Formula & Space group & System & Method & Electron affinity [eV] & observed \\
\hline
MgZnO2 & P3m1 & (11-20) surface, 9.9 Å film & r2SCAN+rVV10 & 3.53 & - \\
rhombohedral CdMgSe2 & R3m, #160 & (11-20) slab, 4.3 Å film & r²SCAN & 3.44 & - \\
ScAlO3 & R3c & (11-20) surface, 10.1 Å film & GGA-PBEsol & 2.77 & - \\
InS & P63/mmc & sheet, 2 layers & PBE+D3(BJ) & 4.74 & - \\
trigonal KCsBr2 & P-3m1, #164 & (11-20) slab, 9.4 Å film & PBE+D3(BJ) & 1.67 & - \\
anatase (TiO2) & - & (110) slab, 6.7 Å film & HSEsol & 3.89 & TiO2 (anatase, I41/amd): electron affinity 3.9 eV \\
MgSiO3 & C2/m & (100) surface, 20.7 Å film & GGA-PBEsol & 3.27 & - \\
wurtzite InAs & - & (11-20) slab, 8.7 Å film & PBE+D3(BJ) & 3.96 & InAs (cubic, F-43m): electron affinity 4.9 eV \\